Calculated properties

formula  system  functional  remark  defect level (0/-1) above EV of a-In3GaZn2O8 [eV]  Ec − E(0/-1), amorphous In3GaZn2O8 [eV]  defect level (0/-1) above EV of a-HfO2 [eV]  Ec − E(0/-1), amorphous HfO2 [eV]  defect level (-1/-2) above EV of a-In3GaZn2O8 [eV]  Ec − E(-1/-2), amorphous In3GaZn2O8 [eV]
interstitial-type O defect near the boundary of non-crystalline HfO2 on non-crystalline In3GaZn2O8  5.4 Å into the amorphous In3GaZn2O8 from interface 2, bonded to 2 O at charge +2, bonded to 2 In + 1 Zn at charge -2  DFT-HSE06  one site in one model; a metastable level; the glass itself may hold the carrier; includes a wider rearrangement of the stack; the defect moves or rebonds away from this site; not converged with the cell's size; its depth differs with its charge; this method missed its lab check  1.65  0.61  1.83  3.73  0.93  1.33